compound & space group & system & theory & energy of substitution [eV] \\
\hline
RbCdCO3F & P-6c2, no. 188 & Cs atom occupying a Rb lattice site (Cs_Rb), 1 out of 6 & GGA-PBEsol & 0.07 \\